Computed values

ZnO (P63mc) with Y on 6.25% of the Zn sites (2.6×10²¹ cm⁻³), periodic array of neutral dopants, at the undoped r2SCAN lattice, no spin-orbit coupling by LAK on r2SCAN geometries (remark: not checked against measurements) -> dopant scattering potential for electrons (rms matrix element times cell volume, between states 0.60 Å⁻¹ apart and 1.05 eV from the band edge) 30 eV Å³
tetragonal SnO2 (P42/mnm) with 4.17% of the Sn atoms replaced by Hf (1.1×10²¹ cm⁻³), periodic array of neutral dopants, at the undoped r2SCAN lattice, no spin-orbit coupling by TASK on r2SCAN geometries (remark: not checked against measurements) -> dopant scattering potential for electrons (rms matrix element times cell volume, between states 0.65 Å⁻¹ apart and 1.50 eV from the band edge) 68 eV Å³
GaAs (F-43m) with Bi on 6.25% of the As sites (1.4×10²¹ cm⁻³), periodic array of neutral dopants, at the undoped r2SCAN lattice, no spin-orbit coupling by TASK on r2SCAN geometries (remark: not checked against measurements) -> dopant scattering potential for electrons (rms matrix element times cell volume, between states 1.11 Å⁻¹ apart and 0.41 eV from the band edge) 23 eV Å³
InGaZnO4:Ti (R3m, 11.1% substitution on the Zn site, [Ti] = 1.4×10²¹ cm⁻³), crystal with Ga and Zn in separate layers, periodic array of neutral dopants, at the undoped r2SCAN lattice, no spin-orbit coupling by LAK on r2SCAN geometries (remark: not checked against measurements) -> dopant scattering potential for electrons (rms matrix element times cell volume, between states 0.73 Å⁻¹ apart and 1.51 eV from the band edge) 16 eV Å³
silicon (space group Fd-3m) substitutionally doped with arsenic to 3.9×10²⁰ atoms/cm³ (0.781 atomic percent), periodic array of neutral dopants, at the undoped r2SCAN lattice, no spin-orbit coupling by TASK on r2SCAN geometries (remark: not checked against measurements) -> dopant scattering potential for electrons (rms matrix element times cell volume, between states 0.58 Å⁻¹ apart and 0.04 eV from the band edge) 39 eV Å³
In2O3 (Ia-3) doped with hydrogen to 9.5×10²⁰ cm⁻³ (2.08% of the oxygen sites), periodic array of neutral dopants, at the undoped r2SCAN lattice, no spin-orbit coupling by LAK on r2SCAN geometries (remark: not checked against measurements) -> dopant scattering potential for electrons (rms matrix element times cell volume, between states 0.62 Å⁻¹ apart and 1.21 eV from the band edge) 160 eV Å³
β-Ga2O3 (C2/m) with Al on 8.33% of the Ga sites (3.2×10²¹ cm⁻³), periodic array of neutral dopants, site beside 6 O, at the undoped r2SCAN lattice, site symmetry m, no spin-orbit coupling by r2SCAN (remark: not checked against measurements; another form is close in energy, and other methods may prefer it) -> dopant scattering potential for electrons (rms matrix element times cell volume, between states 0.87 Å⁻¹ apart and 1.74 eV from the band edge) 21 eV Å³
silicon (space group Fd-3m) substitutionally doped with carbon to 7.7×10²⁰ atoms/cm³ (1.56 atomic percent), periodic array of neutral dopants, at the undoped r2SCAN lattice, no spin-orbit coupling by HSE06 on r2SCAN geometries (remark: not checked against measurements) -> dopant scattering potential for electrons (rms matrix element times cell volume, between states 0.58 Å⁻¹ apart and 0.04 eV from the band edge) 25 eV Å³
SiGe (F-43m) with Sb on 3.12% of the Si sites (7.3×10²⁰ cm⁻³), ordered alloy, periodic array of neutral dopants, at the undoped r2SCAN lattice, no spin-orbit coupling by LAK on r2SCAN geometries (remark: not checked against measurements) -> dopant scattering potential for electrons (rms matrix element times cell volume, between states 0.57 Å⁻¹ apart and 0.04 eV from the band edge) 4 eV Å³
Sn-doped β-Ga2O3 (C2/m, 8.33% of Ga sites substituted, 3.2×10²¹ cm⁻³), periodic array of neutral dopants, site beside 6 O, at the undoped r2SCAN lattice, site symmetry m, no spin-orbit coupling by HSE06 on r2SCAN geometries (remark: not checked against measurements) -> dopant scattering potential for electrons (rms matrix element times cell volume, between states 0.87 Å⁻¹ apart and 1.74 eV from the band edge) 79 eV Å³
InGaZnO4:Ti (R3m, 25% substitution on the Zn site, [Ti] = 3.1×10²¹ cm⁻³), crystal with Ga and Zn in separate layers, periodic array of neutral dopants, at the undoped r2SCAN lattice, no spin-orbit coupling by HSE06 on r2SCAN geometries (remark: not checked against measurements; dopant states pin the Fermi level, so the carrier count is an estimate) -> dopant scattering potential for electrons (rms matrix element times cell volume, between states 1.12 Å⁻¹ apart and 2.69 eV from the band edge) 8 eV Å³
heavily doped SiGe (F-43m) with 3.12% substitution of Ge by C ([C] = 7.3×10²⁰ cm⁻³), ordered alloy, periodic array of neutral dopants, at the undoped r2SCAN lattice, no spin-orbit coupling by TASK on r2SCAN geometries (remark: not checked against measurements) -> dopant scattering potential for electrons (rms matrix element times cell volume, between states 0.57 Å⁻¹ apart and 0.04 eV from the band edge) 64 eV Å³
heavily doped InP (F-43m) with 3.12% substitution of P by Te ([Te] = 6.1×10²⁰ cm⁻³), periodic array of neutral dopants, at the undoped r2SCAN+rVV10 lattice, no spin-orbit coupling by LAK on r2SCAN geometries (remark: not checked against measurements) -> dopant scattering potential for electrons (rms matrix element times cell volume, between states 0.93 Å⁻¹ apart and 0.90 eV from the band edge) 52 eV Å³
In2O3 (Ia-3) doped with gallium to 9.5×10²⁰ cm⁻³ (3.12% of the indium sites), periodic array of neutral dopants, site beside 6 O, at the undoped r2SCAN lattice, site symmetry -3, no spin-orbit coupling by HSE06 on r2SCAN geometries (remark: not checked against measurements; another form is close in energy, and other methods may prefer it) -> dopant scattering potential for electrons (rms matrix element times cell volume, between states 0.62 Å⁻¹ apart and 1.21 eV from the band edge) 3 eV Å³
Si3Ge (P-4m2) with C on 2.08% of the Ge sites (2.5×10²⁰ cm⁻³), ordered alloy, periodic array of neutral dopants, at the undoped r2SCAN lattice, no spin-orbit coupling by LAK on r2SCAN geometries (remark: not checked against measurements) -> dopant scattering potential for electrons (rms matrix element times cell volume, between states 0.38 Å⁻¹ apart and 0.18 eV from the band edge) 94 eV Å³
GaN (P63mc) at a doping level of 1.2×10²¹ cm⁻³ (2.78% substitution of N by O), periodic array of neutral dopants, at the undoped r2SCAN lattice, no spin-orbit coupling by HSE06 on r2SCAN geometries (remark: not checked against measurements) -> dopant scattering potential for electrons (rms matrix element times cell volume, between states 0.61 Å⁻¹ apart and 1.21 eV from the band edge) 150 eV Å³
Ta-doped InGaZnO4 (R3m, 6.25% of Ga sites, 7.7×10²⁰ cm⁻³), crystal with Ga and Zn in separate layers, periodic array of neutral dopants, at the undoped r2SCAN lattice, no spin-orbit coupling by r2SCAN (remark: not checked against measurements) -> dopant scattering potential for electrons (rms matrix element times cell volume, between states 0.60 Å⁻¹ apart and 1.09 eV from the band edge) 28 eV Å³
B-doped β-Ga2O3 (C2/m, 4.17% of Ga sites substituted, 1.6×10²¹ cm⁻³), periodic array of neutral dopants, site beside 4 O, at the undoped r2SCAN lattice, site symmetry m, no spin-orbit coupling by TASK on r2SCAN geometries (remark: not checked against measurements; another form is close in energy, and other methods may prefer it) -> dopant scattering potential for electrons (rms matrix element times cell volume, between states 0.67 Å⁻¹ apart and 1.21 eV from the band edge) 72 eV Å³
Sn-doped InGaZnO4 (R3m, 4% of Ga sites, 4.9×10²⁰ cm⁻³), crystal with Ga and Zn in separate layers, periodic array of neutral dopants, at the undoped r2SCAN lattice, no spin-orbit coupling by r2SCAN (remark: not checked against measurements) -> dopant scattering potential for electrons (rms matrix element times cell volume, between states 0.50 Å⁻¹ apart and 0.80 eV from the band edge) 170 eV Å³
β-phase Ga2O3 (C2/m) doped on Ga sites to In/(In + Ga) = 2.5 at.% (9.5×10²⁰ In atoms/cm³), periodic array of neutral dopants, site beside 6 O, at the undoped r2SCAN lattice, no spin-orbit coupling by TASK on r2SCAN geometries (remark: not checked against measurements) -> dopant scattering potential for electrons (rms matrix element times cell volume, between states 0.67 Å⁻¹ apart and 1.19 eV from the band edge) 15 eV Å³
bulk GaAs (F-43m) in which Ge substitutes for 6.25% of the Ga (N_Ge = 1.4×10²¹ cm⁻³), periodic array of neutral dopants, at the undoped r2SCAN lattice, no spin-orbit coupling by HSE06 on r2SCAN geometries (remark: not checked against measurements) -> dopant scattering potential for electrons (rms matrix element times cell volume, between states 1.11 Å⁻¹ apart and 0.41 eV from the band edge) 100 eV Å³
bulk GaAs (F-43m) in which Sn substitutes for 6.25% of the Ga (N_Sn = 1.4×10²¹ cm⁻³), periodic array of neutral dopants, at the undoped r2SCAN lattice, no spin-orbit coupling by HSE06 on r2SCAN geometries (remark: not checked against measurements) -> dopant scattering potential for electrons (rms matrix element times cell volume, between states 1.11 Å⁻¹ apart and 0.41 eV from the band edge) 54 eV Å³
ZnO (P63mc) with Mo on 2.08% of the Zn sites (8.8×10²⁰ cm⁻³), periodic array of neutral dopants, at the undoped r2SCAN lattice, no spin-orbit coupling by r2SCAN (remark: not checked against measurements) -> dopant scattering potential for electrons (rms matrix element times cell volume, between states 0.60 Å⁻¹ apart and 1.05 eV from the band edge) 21 eV Å³
heavily doped InAs (F-43m) with 3.12% substitution of In by Sn ([Sn] = 5.6×10²⁰ cm⁻³), periodic array of neutral dopants, at the undoped r2SCAN+rVV10 lattice, no spin-orbit coupling by LAK on r2SCAN geometries (remark: not checked against measurements) -> dopant scattering potential for electrons (rms matrix element times cell volume, between states 0.90 Å⁻¹ apart and 1.27 eV from the band edge) 170 eV Å³
InGaZnO4 (R3m) with Ti on 6.25% of the Ga sites (7.7×10²⁰ cm⁻³), crystal with Ga and Zn in separate layers, periodic array of neutral dopants, at the undoped r2SCAN lattice, no spin-orbit coupling by r2SCAN (remark: not checked against measurements) -> dopant scattering potential for electrons (rms matrix element times cell volume, between states 0.60 Å⁻¹ apart and 1.09 eV from the band edge) 69 eV Å³
InGaZnO4 (R3m) with W on 11.1% of the Ga sites (1.4×10²¹ cm⁻³), crystal with Ga and Zn in separate layers, periodic array of neutral dopants, at the undoped r2SCAN lattice, site symmetry m, no spin-orbit coupling by r2SCAN (remark: not checked against measurements; another form is close in energy, and other methods may prefer it) -> dopant scattering potential for electrons (rms matrix element times cell volume, between states 0.73 Å⁻¹ apart and 1.51 eV from the band edge) 57 eV Å³
Sb-substituted 4H-SiC (P63mc, 6.25% of Si atoms replaced, dopant density 3.0×10²¹ cm⁻³), periodic array of neutral dopants, site beside 4 C (quasi-cubic), at the undoped r2SCAN lattice, site symmetry 3m, no spin-orbit coupling by r2SCAN (remark: not checked against measurements; another form is close in energy, and other methods may prefer it) -> dopant scattering potential for electrons (rms matrix element times cell volume, between states 1.18 Å⁻¹ apart and 0.00 eV from the band edge) 12 eV Å³
P-substituted Si3Ge (P-4m2 host, 2.08% P occupancy of the Si sites, 7.5×10²⁰ dopants per cm³), ordered alloy, periodic array of neutral dopants, site beside 4 Si, at the undoped r2SCAN lattice, site symmetry -42m, no spin-orbit coupling by HSE06 on r2SCAN geometries (remark: not checked against measurements; another form is close in energy, and other methods may prefer it) -> dopant scattering potential for electrons (rms matrix element times cell volume, between states 0.57 Å⁻¹ apart and 0.21 eV from the band edge) 21 eV Å³
InGaZnO4:S (R3m, 6.25% substitution on the O site, [S] = 3.1×10²¹ cm⁻³), crystal with Ga and Zn in separate layers, periodic array of neutral dopants, site beside 1 Ga and 3 Zn, at the undoped r2SCAN lattice, site symmetry 3m, no spin-orbit coupling by HSE06 on r2SCAN geometries (remark: not checked against measurements; another form is close in energy, and other methods may prefer it) -> dopant scattering potential for electrons (rms matrix element times cell volume, between states 1.12 Å⁻¹ apart and 2.69 eV from the band edge) 32 eV Å³
3C-SiC (F-43m) with Sb on 6.25% of the C sites (3.0×10²¹ cm⁻³), periodic array of neutral dopants, at the undoped r2SCAN lattice, no spin-orbit coupling by LAK on r2SCAN geometries (remark: not checked against measurements) -> dopant scattering potential for electrons (rms matrix element times cell volume, between states 1.44 Å⁻¹ apart and 0.00 eV from the band edge) 150 eV Å³
β-Ga2O3 (C2/m) with Zr on 2.5% of the Ga sites (9.5×10²⁰ cm⁻³), periodic array of neutral dopants, site beside 6 O, at the undoped r2SCAN lattice, no spin-orbit coupling by HSE06 on r2SCAN geometries (remark: not checked against measurements) -> dopant scattering potential for electrons (rms matrix element times cell volume, between states 0.67 Å⁻¹ apart and 1.19 eV from the band edge) 17 eV Å³
InAs (F-43m) with a substitutional thallium concentration of 1.1×10²¹ cm⁻³ (6.25% of the indium sublattice), regular array of uncharged dopant atoms, r2SCAN+rVV10-optimized cell of the undoped host, spin-orbit effects omitted by HSE06 on r2SCAN geometries (remark: not checked against measurements) -> dopant scattering potential for electrons (rms matrix element times cell volume, between states 1.03 Å⁻¹ apart and 1.19 eV from the band edge) 59 eV Å³